Within r2SCAN+rVV10, one He atom in vitreous Y2Si2O7 (at one cell's bottleneck, in a ring of 3 Y, 3 Si and 6 O atoms, centred 1.92 Å from the nearest atom of the undisturbed glass, closest contact He to O 2.19 Å, at the transition state) (remark: a learned potential made the glass) is found to have a Bader charge of He of -0.04 e, a largest displacement of an atom of the glass of 0.31 Å and a strain energy of the glass of 0.18 eV.